DFT results

The reaction RuCpEt(CO)2 → Ru(C5H5)Et(CO)* + CO* (RuCpEt(CO)2 = dicarbonyl(cyclopentadienyl)(ethyl)ruthenium) on pristine Mo(110) (supercell area 1.12 nm², p_gas = 10 Pa) was studied in transition-state theory on r2SCAN+rVV10 (remark: this method missed its lab check on sticking probabilities), where its base-10 logarithm of the Arrhenius A factor for reaction from the adsorbed precursor state in s⁻¹ at 250 °C equals 13.3 and its decadic logarithm of the rate coefficient in s⁻¹ for reaction out of the adsorbed state at 250 °C equals 12.0. The reaction SiMe3(NHSiMe3) → SiMe3* + NHSiMe3* (SiMe3(NHSiMe3) = hexamethyldisilazane) on pristine Ru(0001) (supercell area 1.01 nm², p_gas = 10 Pa) was studied in transition-state theory on r2SCAN+rVV10 (remark: this method missed its lab check on sticking probabilities; from a constrained structure, not a true saddle; with estimated vibrations), where its base-10 logarithm of the Arrhenius A factor for reaction from the adsorbed precursor state in s⁻¹ at 250 °C equals 10.6 and its decadic logarithm of the rate coefficient in s⁻¹ for reaction out of the adsorbed state at 250 °C equals 8.6. Within transition-state theory on r2SCAN+rVV10, the reaction [C2H3O2]* + Hf(NEtMe)4 → NEtMe* + [C2H3O2]Hf(NEtMe)3* (Hf(NEtMe)4 = tetrakis(ethylmethylamido)hafnium) at a full inhibitor layer of acetic acid (bound by AcOH + OH* → C2H3O2* + H2O; 6.7 per nm²), less one molecule per cell, on a-HfO2 slab with 6.7 surface OH per nm² (supercell area 1.19 nm², p_gas = 10 Pa) (remark: not checked against measurements; an unconfirmed saddle; crowded by its periodic images; one patch of a glass that a learned potential made; with estimated vibrations) is found to have a base-10 logarithm of the Arrhenius A factor for reaction from the adsorbed precursor state in s⁻¹ at 250 °C of 13.1 and a decadic logarithm of the rate coefficient in s⁻¹ for reaction out of the adsorbed state at 250 °C of -5.1. Within transition-state theory on r2SCAN+rVV10, the reaction O-H* + MoCl5 → O-MoCl4* + HCl at a full inhibitor layer of 1,2,4-triazole (bound by triazole + OH* → C2H2N3* + H2O; 3.4 per nm²) on a-SiO2 slab with 4.1 surface OH per nm² (supercell area 1.45 nm², p_gas = 10 Pa) (remark: not checked against measurements; one patch of a glass that a learned potential made; the slab has a lower form; with estimated vibrations) is found to have a base-10 logarithm of the Arrhenius A factor for reaction from the adsorbed precursor state in s⁻¹ at 400 °C of 14.2 and a decadic logarithm of the rate coefficient in s⁻¹ for reaction out of the adsorbed state at 400 °C of -12.7. Within transition-state theory on r2SCAN+rVV10, the reaction Mo(cht)(CO)3 → C10H7MoO3* + H* (by C-H scission, on the surface's metal atoms; Mo(cht)(CO)3 = tricarbonyl(cycloheptatriene)molybdenum) at a full inhibitor layer of butanethiol (bound by BuSH → C4H9S* + ½ H2; 5.6 per nm²) on clean TiN(100) (supercell area 1.78 nm², p_gas = 10 Pa) (remark: not checked against measurements; from a constrained structure, not a true saddle; its electronic state is in doubt; other bonds change too; the inhibitors move aside, over an unknown barrier; the reference layer relaxed to a lower form; with estimated vibrations) is found to have a base-10 logarithm of the Arrhenius A factor for reaction from the adsorbed precursor state in s⁻¹ at 250 °C of 10.8 and a decadic logarithm of the rate coefficient in s⁻¹ for reaction out of the adsorbed state at 250 °C of -55.0. The reaction AlMe2(OiPr) → AlC4H10O* + CH3* (AlMe2(OiPr) = isopropoxodimethylaluminium) at a full inhibitor layer of acetylacetone (enol) (bound by Hacac → C5H7O2* + ½ H2; 2.7 per nm²) on bare W(110) (1.48 nm² cell, gas at 10 Pa) was studied in transition-state theory on r2SCAN+rVV10 (remark: not checked against measurements; from a constrained structure, not a true saddle; with estimated vibrations), where its base-10 logarithm of the Arrhenius A factor for reaction from the adsorbed precursor state in s⁻¹ at 250 °C equals 10.7 and its decadic logarithm of the rate coefficient in s⁻¹ for reaction out of the adsorbed state at 250 °C equals -5.5. Within transition-state theory on r2SCAN+rVV10, the reaction MoO2Cl2 → MoOCl2* + O* at a full inhibitor layer of acetylacetone (enol) (bound by Hacac → C5H7O2* + ½ H2; 2.7 per nm²), less one molecule per cell, on bare Co(0001) (1.47 nm² cell, gas at 10 Pa) (remark: not checked against measurements; from a constrained structure, not a true saddle; with estimated vibrations) is found to have a base-10 logarithm of the Arrhenius A factor for reaction from the adsorbed precursor state in s⁻¹ at 400 °C of 13.2 and a decadic logarithm of the rate coefficient in s⁻¹ for reaction out of the adsorbed state at 400 °C of 9.2. Within transition-state theory on r2SCAN+rVV10, the reaction Hf(NMe2)4 → Hf(NMe2)3* + NMe2* (opening one of the surface's Si-N bonds; Hf(NMe2)4 = tetrakis(dimethylamido)hafnium) on amorphous Si3N4 surface with 4.3 F atoms and 4.3 NH groups per nm² (supercell area 1.16 nm², p_gas = 10 Pa) (remark: this method missed its lab check on sticking probabilities; crowded by its periodic images; its edge-sharing tetrahedra may be unusually reactive; one patch of a glass that a learned potential made; the saddle may be that of another motion; the slab has a lower form) is found to have a base-10 logarithm of the Arrhenius A factor for reaction from the adsorbed precursor state in s⁻¹ at 250 °C of 12.7 and a decadic logarithm of the rate coefficient in s⁻¹ for reaction out of the adsorbed state at 250 °C of 8.6. The reaction O-H* + HfCpCl3 → O-HfCl3* + CpH (HfCpCl3 = trichloro(cyclopentadienyl)hafnium) on amorphous Al2O3 with 7.2 OH per nm² (1.11 nm² cell, gas at 10 Pa) was studied in transition-state theory on r2SCAN+rVV10 (remark: this method missed its lab check on sticking probabilities; a higher saddle may lie on the way; includes a surface proton's move; one patch of a glass that a learned potential made; other bonds change too; the slab has a lower form; with estimated vibrations), where its base-10 logarithm of the Arrhenius A factor for reaction from the adsorbed precursor state in s⁻¹ at 250 °C equals 11.8 and its decadic logarithm of the rate coefficient in s⁻¹ for reaction out of the adsorbed state at 250 °C equals 2.1. The reaction Ru(tmm)(CO)3 → Ru(tmm)(CO)2* + CO* (Ru(tmm)(CO)3 = tricarbonyl(trimethylenemethane)ruthenium) at a full inhibitor layer of CF3COOH (bound by CF3COOH → C2O2F3* + ½ H2; 6.1 per nm²) on pristine Cu(111) (supercell area 1.48 nm², p_gas = 10 Pa) was studied in transition-state theory on r2SCAN+rVV10 (remark: not checked against measurements; a surface atom is drawn up, over an unknown barrier; an unconfirmed saddle; with estimated vibrations), where its base-10 logarithm of the Arrhenius A factor for reaction from the adsorbed precursor state in s⁻¹ at 250 °C equals 13.0 and its decadic logarithm of the rate coefficient in s⁻¹ for reaction out of the adsorbed state at 250 °C equals -7.9. Within transition-state theory on r2SCAN+rVV10, the reaction O-H* + MoOCl4 → O-MoCl4(OH)* on model native oxide of Mo: a-MoO3, 4.1 OH nm⁻² (supercell area 1.46 nm², p_gas = 10 Pa) (remark: this method missed its lab check on sticking probabilities; an upper limit; from a constrained structure, not a true saddle; one patch of a glass that a learned potential made; with estimated vibrations) is found to have a base-10 logarithm of the Arrhenius A factor for reaction from the adsorbed precursor state in s⁻¹ at 250 °C of 12.5 and a decadic logarithm of the rate coefficient in s⁻¹ for reaction out of the adsorbed state at 250 °C of 0.8. The reaction SiMe3(NMe2) → SiMe3* + NMe2* (SiMe3(NMe2) = (dimethylamino)trimethylsilane) on a-Ta2O5 slab with 4.7 surface OH per nm² (supercell area 1.27 nm², p_gas = 10 Pa) was studied in transition-state theory on r2SCAN+rVV10 (remark: this method missed its lab check on sticking probabilities; one patch of a glass that a learned potential made; the slab has a lower form; with estimated vibrations), where its base-10 logarithm of the Arrhenius A factor for reaction from the adsorbed precursor state in s⁻¹ at 250 °C equals 14.7 and its decadic logarithm of the rate coefficient in s⁻¹ for reaction out of the adsorbed state at 250 °C equals 6.1.